Simulation summary

- rutile GeO₂ in P4₂/mnm, tetragonal, Pd substituting for Ge (PdGe), charge -1, spin 1/2, about C2h symmetry, nucleus: O with 2 Ge at 1.80 Å and 1 Pd at 2.08 Å, 2.08 Å from the atom with the most spin, mean of 2 alike: PBEsol on HSE06 geometries ¹⁷O A_iso -143 MHz, electron–nuclear dipolar coupling constant T for ¹⁷O (A∥ = A_iso + 2T) -16.5 MHz, ¹⁷O nuclear quadrupole coupling e²Qq/h 7.59 MHz, atomic spin population (Voronoi partitioning) 0.111 electrons
- corundum (Al₂O₃), Ir substituting for Al (IrAl), charge +1, spin 1/2, about C3 symmetry, nucleus: O with 4 Al at 1.81 to 1.98 Å, 3.82 Å from the atom with the most spin, mean of 3 alike: DD-PBE0 on HSE06 geometries ¹⁷O A_iso -1.44 MHz, electron–nuclear dipolar coupling constant T for ¹⁷O (A∥ = A_iso + 2T) -0.58 MHz, ¹⁷O nuclear quadrupole coupling e²Qq/h 2.28 MHz, atomic spin population (Voronoi partitioning) 0.002 electrons
- monoclinic HfO₂, defect pair of an O vacancy and W substituting for Hf (VO–WHf), charge -1, spin 3/2, on the O site with 3 Hf at a mean 2.08 Å, about C1 symmetry, nucleus: O with 3 Hf at 2.08 to 2.14 Å, 2.82 Å from the atom with the most spin: DD-PBE0 on HSE06 geometries ¹⁷O A_iso -5.70 MHz, electron–nuclear dipolar coupling constant T for ¹⁷O (A∥ = A_iso + 2T) -1.01 MHz, ¹⁷O nuclear quadrupole coupling e²Qq/h 1.66 MHz, atomic spin population (Voronoi partitioning) 0.029 electrons
- HfZrO₄ in Pc, monoclinic, defect pair of F substituting for O and Al substituting for Hf (FO–AlHf), polar orthorhombic phase, Hf and Zr in alternate (001) planes, charge +1, spin 1/2, on the O site with 2 Hf and 1 Zr at a mean 2.11 Å, about C1 symmetry, nucleus: O with 2 Zr at 2.04 to 2.16 Å and 1 Hf at 2.05 Å, 2.7 Å from the atom with the most spin: r2SCAN on HSE06 geometries (remark: a lower, rearranged state exists; in a test radical the isotropic part was over 25% off the all-electron value) ¹⁷O A_iso -14.5 MHz, electron–nuclear dipolar coupling constant T for ¹⁷O (A∥ = A_iso + 2T) -8.76 MHz